Calculated properties

r²SCAN+rVV10 gives TaO$_2$ (110)/ZrSiSe (001) a work of separation of 0.514 J/m², a shortest distance across of 2.75 Å and a contact potential of -1.18 eV.